DFT results

CaHCl(001)/Si(100), lattice match 2
functional: r2SCAN+rVV10 with HSE06 band edges
valence band offset (CaHCl relative to Si): -2.37 eV
conduction band offset (CaHCl relative to Si): 1.43 eV

CaMoO4(001)/Ca3VN3(100)
functional: r2SCAN+rVV10 with HSE06 band edges
valence band offset (CaMoO4 relative to Ca3VN3): -4.01 eV
conduction band offset (CaMoO4 relative to Ca3VN3): -1.09 eV

P-3m1 Ge2As2Te5(0001) on Cmc21 K2S3(110)
functional: r2SCAN+rVV10 with HSE06 band edges
valence band offset (Ge2As2Te5 relative to K2S3): 0.262 eV
conduction band offset (Ge2As2Te5 relative to K2S3): -1.65 eV

CuGaSe2(101)/BaZnO2(10-12), lattice match 2
functional: r2SCAN+rVV10 with HSE06 band edges
valence band offset (CuGaSe2 relative to BaZnO2): 1.71 eV
conduction band offset (CuGaSe2 relative to BaZnO2): -0.907 eV